DFT results

single Ir atom on freestanding 1H-WSe<sub>2</sub> monolayer with two adjacent Se column vacancies (four Se atoms missing), as adsorbed by r²SCAN+rVV10 -> Bader charge of Ir -0.75 e, Hirshfeld moment of Ir 0.58 μB, net spin moment 3 μB, shortest Ir-W distance 2.39 Å, shortest Ir-Se distance 2.56 Å
InGaZnO<sub>4</sub> (amorphous, quench rate = 3 K/ps), Ga atom (bonded to 5 O; 2.43 Å from the defect) at interstitial H (charge -1; as a hydroxyl; nearest metals Ga at 2.4 Å, Ga at 2.4 Å, In at 2.6 Å, In at 2.7 Å and In at 2.9 Å) by r2SCAN meta-GGA (remark: such values missed their lab check; a learned potential made the glass; metals trap two of the electrons, and in HSE06 such forms are almost never as stable as charge +1) -> quadrupole coupling C_Q of ⁷¹Ga -16.4 MHz, field-gradient asymmetry η 0.68
monoclinic HfO2 [P21/c], N migration by the vacancy mechanism, path: the lowest for long-range travel along one line, on O's site, paired with a vacancy of O, charge +1 by DFT (PBEsol) (remark: a rival form or path lies close; not checked against measurements) -> migration volume (positive if pressure raises the barrier) -3.2 Å³, slope of the migration barrier with tensile biaxial strain in the (001) plane 30 meV/%, slope of the migration barrier with tensile strain under uniaxial stress along [100] 11 meV/%
bare CoSi2(111), ending in a Si-Co-Si trilayer, surface Co atom (bonded to 7 Si, and to Al of the adsorbate; 0.6 Å below the adsorbate-free surface's top heavy atom) beside intact adsorbed AlMe2(OiPr), coverage 0.91 per nm² by r²SCAN ΔSCF on r²SCAN+rVV10 geometries (remark: its lab check passed, but had no case like this; at best metastable, as a reacted form is lower) -> core-level Co 2p3/2 binding-energy shift (relative to the substrate's own line) -0.02 eV, initial-state part of the Co 2p3/2 shift (relative to the substrate's own line) 0.05 eV, final-state (screening) part of the Co 2p3/2 shift (relative to the substrate's own line) -0.07 eV
gaseous Pd(acac), name: (acetylacetonato)palladium by binary-encounter-Bethe (BEB) theory on Hartree-Fock orbitals with an ωB97M-V threshold (remark: not checked against measurements; its ionization threshold is unsure; Hartree-Fock's electronic state may differ from DFT's) -> total electron-impact ionization cross section at 10 eV 0.381 Å², total electron-impact ionization cross section at 12 eV 1.01 Å², total electron-impact ionization cross section at 15 eV 2.60 Å², total electron-impact ionization cross section at 20 eV 6.46 Å², total electron-impact ionization cross section at 30 eV 12.5 Å², total electron-impact ionization cross section at 50 eV 17.9 Å²
c-In<sub>2</sub>O<sub>3</sub>, sulfur substitutional on oxygen (SO), total magnetic moment 0 μB for q = +4 and 1 μB for q = +3, metastable configuration at q = +4 by DD-r²SCAN (remark: the same atoms are lower as another defect; one charge is never the lowest (negative U)) -> transition level above valence band (+4/+3) 0.93 eV, transition level below conduction band (+4/+3) 2.59 eV
amorphous In-Ga-Zn oxide (In:Ga:Zn = 1:3:6), O atom (bonded to 1 In and 3 Zn; 3.42 Å from the defect) at an O vacancy (charge +2; the missing O was bonded to 1 Ga and 3 Zn; nearest metals Ga at 2.1 Å, Zn at 2.4 Å, Zn at 2.4 Å, Zn at 2.6 Å and Zn at 2.9 Å) by r2SCAN meta-GGA (remark: such values missed their lab check; a learned potential made the glass; includes a lasting rearrangement of the glass) -> quadrupole coupling C_Q of ¹⁷O -0.98 MHz, field-gradient asymmetry η 0.64
the aqueous cleavage of the Si-N bond of Si(NH2)2F-NHSiH3 (a cluster model of silicon nitride) by F⁻, 4 further explicit waters, etchant at 1 mol/L, associative path by r²SCAN-D4/SMD//B3LYP-D4 (remark: this method missed its lab check) -> Gibbs energy of the third intermediate relative to the separated reactants (adduct, 25 °C) 12.4 kJ/mol, Gibbs energy of the fourth intermediate relative to the separated reactants (adduct, 25 °C) 30.8 kJ/mol, Gibbs energy of the fifth transition state relative to the separated reactants (Si-N breaks, 25 °C) 41.2 kJ/mol, Gibbs energy of the product complex relative to the separated reactants (25 °C) -30.2 kJ/mol